formula & system & method & remark & result \\
\hline
baddeleyite-type hafnium(IV) oxide & pair made of Al incorporated on the Hf sublattice and Al incorporated on the Hf sublattice, charge -2, atom: O with 1 Al at 1.92 Å and 2 Hf at 2.11 to 2.15 Å, 1.9 Å from the defect & r2SCAN ΔSCF & such values missed their lab check & O 1s core-level shift relative to the same site in the perfect crystal -1.02 eV; O 1s XPS chemical shift vs. the mean of all oxygen sites in the defect-free crystal -0.77 eV; initial-state component of the oxygen 1s XPS chemical shift, referenced to the same crystallographic site in the defect-free host -1.07 eV; final-state contribution to the O 1s core-level shift relative to the same site in the perfect crystal 0.05 eV \\
Si4O5N2 on Si(001) & O atom (bonded to 3 Si at 1.77 to 1.80 Å; 0.2 Å from the defect's centre; 3.6 Å into the amorphous Si4O5N2 from the interface) at an N vacancy (charge +1; 3.7 Å into the amorphous Si4O5N2 from the interface) in a stack & HSE06 ΔSCF & atoms' shifts narrowly missed their lab check; one small model of the interface; atoms move off their sites & O 1s BE shift (reference: mean peak position inside the amorphous Si₄O₅N₂, defect absent) 2.82 eV \\
reduced-density amorphous InGaZnO₄ (ρ = 5.24 g cm⁻³) & O atom (neighbours Ga at 1.86 Å (which has 3 O), In at 2.12 Å (5 O), In at 2.19 Å (5 O); 3.13 Å from the defect) at an O vacancy (charge 0; the missing O was bonded to 1 In, 1 Ga and 2 Zn; nearest metals Ga at 1.5 Å, In at 1.9 Å, Zn at 2.4 Å, Zn at 2.5 Å and Zn at 3.6 Å) & HSE06 ΔSCF on r2SCAN geometries & not checked against measurements; a learned potential made the glass & O 1s core-level binding energy shift relative to the O average in the defect-free film 0.13 eV \\
amorphous Al2O3 on amorphous InGaZn4O7 & O atom (bonded to 3 Al at 1.73 to 2.01 Å; 1.4 Å from the defect's centre; 2.3 Å into the amorphous Al2O3 from the interface) at an O vacancy with added 2 H (charge +2; 1.4 Å into the amorphous Al2O3 from the interface) in a stack & PBEsol ΔSCF on HSE06 geometries & atoms' shifts narrowly missed their lab check; one small model of the interface; includes a wider rearrangement of the stack & EB(O 1s, with defect) − EB(O 1s, same atom without defect) 1.58 eV; O 1s core-level shift in the initial-state approximation, with respect to the same atom in the absence of the defect 1.67 eV; screening part of the defect-induced O 1s core-level shift (same atom, with vs. without the defect) -0.09 eV \\
amorphous oxide with a metal composition of In:Ga:Zn = 10:1:1 & O atom (neighbours In at 2.11 Å (which has 5 O), In at 2.15 Å (5 O), In at 2.18 Å (6 O), In at 2.35 Å (6 O)), quenched sample no. 4, free of defects & r2SCAN ΔSCF & not checked against measurements; a learned potential made the glass & O 1s core-level binding energy shift relative to the O average in the defect-free film -0.38 eV \\
amorphous HfO₂/amorphous Al₂O₃ heterostructure & O atom (bonded to 3 Hf at 2.06 to 2.22 Å; 3.3 Å from the defect's centre; 2.6 Å into the amorphous HfO2 from the interface) at an O vacancy (charge +2; 0.3 Å into the amorphous Al2O3 from the interface) in a stack & PBEsol ΔSCF on HSE06 geometries & atoms' shifts narrowly missed their lab check; one small model of the interface; includes a wider rearrangement of the stack; atoms move off their sites; the defect has rebonded away from its first site; not converged with the cell's size & O 1s BE shift (reference: mean peak position inside the amorphous HfO₂, defect absent) 0.75 eV; O 1s core-level shift in the initial-state approximation, relative to the average for atoms inside the amorphous HfO₂ in the absence of the defect 0.74 eV \\
amorphous Al₂O₃/amorphous InGaZnO₄ heterostructure & O atom (bonded to 1 Ga at 1.87 Å and 2 In at 2.07 to 2.15 Å; 1.3 Å into the amorphous InGaZnO4 from the interface) in a stack & r2SCAN ΔSCF on HSE06 geometries & atoms' shifts narrowly missed their lab check; one small model of the interface & O 1s core-level shift with respect to the mean binding energy in the a-InGaZnO₄ interior -0.12 eV \\
hydroxylated m-ZrO₂(1̄11) slab with 4.5 bridge-bonded OH per nm² of surface & O atom (in C5HF6O2; bonded to C, and to Zr of the surface; one of 2 alike) of reacted hexafluoroacetylacetone (enol) (split into C5HF6O2 (on Zr) and H (on O)), coverage = 0.75/nm2 & HSE06 ΔSCF on r2SCAN+rVV10 geometries & not checked against measurements; other products may be lower; less sure, as electrons probably drifted into a level that the hole pulls down & core-level O 1s binding-energy shift (relative to O bonded to C in gaseous Hhfac) -1.94 eV \\